Compound & Symmetry & Functional & Computed excess of the least direct gap over the band gap in TASK [eV] \\
\hline
AgRhS2 & R-3m & TASK & 0.23 \\
In$_{4}$GeSe$_{4}$ & Pa$\bar{3}$ & TASK & 0.00 \\
SrIn$_{2}$As$_{2}$ & P6$_{3}$/mmc & TASK & 0.00 \\
MgCd$_{2}$Te$_{3}$ & Cc & TASK & 0.00 \\
BaZnOTe & P6$_{3}$mc & TASK & 0.00 \\
brownmillerite-type Sr$_{2}$In$_{2}$O$_{5}$ & - & TASK & 0.00 \\
Cu$_{2}$MgIn$_{2}$S$_{5}$ & Cm & TASK & 0.00 \\
Nb$_{2}$O$_{2}$(Se$_{2}$O$_{5}$)(SeO$_{3}$)$_{2}$ & Pc & TASK & 0.00 \\
SrMg$_{2}$Sb$_{2}$ & P$\bar{3}$m1 & TASK & 0.97 \\
Ti2SnO6 & P42/mnm & TASK & 0.00 \\
MgBeTe$_{2}$ & I$\bar{4}$2d & TASK & 0.00 \\
KLiZn$_{3}$O$_{4}$ & Cm & TASK & 0.00 \\
zincospiroffite (Zn$_{2}$Te$_{3}$O$_{8}$) & - & TASK & 0.04 \\
defect chalcopyrite ZnGa2S4 & I-4 & TASK & 0.00 \\
Cd3BeSe4 & I-42m & TASK & 0.00 \\
K$_{2}$CuTaSe$_{4}$ & Fddd & TASK & 0.09 \\
monoclinic AgSbS$_{2}$ & C2/c & TASK & 0.16 \\
NbCl$_{4}$ & C2/m & TASK & 0.02 \\
Ag$_{2}$CdSnSeS$_{3}$ & Pc & TASK & 0.00 \\
Na$_{3}$InS$_{3}$ & C2/c & TASK & 0.00 \\
chalcopyrite CuGaS$_{2}$ & - & TASK & 0.00 \\
BaCa2P2 & P-3m1 & TASK & 0.01 \\
defect chalcopyrite HgAl$_{2}$S$_{4}$ & - & TASK & 0.10 \\
BaPt$_{4}$As$_{6}$ & C2/c & TASK & 0.06 \\
Mg$_{2}$ZnP$_{2}$ & P3m1 & TASK & 0.50 \\
Th$_{3}$WN$_{6}$ & Cmc2$_{1}$ & TASK & 0.14 \\
Y$_{3}$Cu$_{3}$Sb$_{4}$ & I$\bar{4}$3d & TASK & 0.02 \\
ordered Mg$_{0.25}$Cd$_{0.75}$Se & I$\bar{4}$2m & TASK & 0.00 \\
Mg$_{2}$ZnTe$_{3}$ & Cc & TASK & 0.00 \\
wurtzite InP & - & TASK & 0.00 \\
ordered Mg$_{0.2}$Zn$_{0.8}$S & P3m1 & TASK & 0.00 \\
tetragonal Mg$_{2}$TiO$_{4}$ & - & TASK & 0.00 \\